Calculated properties

LiAuF₂ (space group No. 166) by r2SCAN meta-GGA => effective mass of electrons 1.12 mₑ
CSe₂ (space group No. 136) by LAK => effective mass of electrons 1.25 mₑ
MgSiO₃ post-perovskite (space group No. 63), ε = +2.4% along [100], all other strain components zero by HSE06 hybrid DFT => effective mass of electrons 0.38 mₑ
C₄H₈N₁₀O₈ (space group No. 2), P = 1 GPa by r²SCAN+D3(BJ) (remark: doubtful) => effective mass of electrons 4.13 mₑ
KNa₂Ag₃O₆ (space group No. 12) by r2SCAN meta-GGA => effective mass of electrons 0.66 mₑ
SnGe₄S₃Te₂ (space group No. 160), +1.6% equibiaxial strain in (0001) by r2SCAN meta-GGA => effective mass of electrons 0.27 mₑ
Cd₃Y₂O₆ (space group No. 160) by DFT (PBEsol) => effective mass of electrons 0.23 mₑ
CsBiS2 (space group R3m), on the lattice of RbBiS2 by DFT (PBEsol) => effective mass of electrons 0.22 mₑ
KAlSe₂ (space group No. 140), (001) in-plane biaxial strain of +2.4%, no out-of-plane cell relaxation by PBEsol+D3(BJ) => effective mass of electrons 0.22 mₑ
KLaHf₂O₆ (space group No. 38) by DFT (PBEsol) => effective mass of electrons 0.62 mₑ
SiSe₂ (space group No. 164), +1.5% equibiaxial strain in (0001) by DFT-LDA => effective mass of electrons 0.27 mₑ
C6Cl6 (space group P21/c), -0.5% biaxial strain in the (100) plane by r²SCAN+D3(BJ) => effective mass of electrons 0.82 mₑ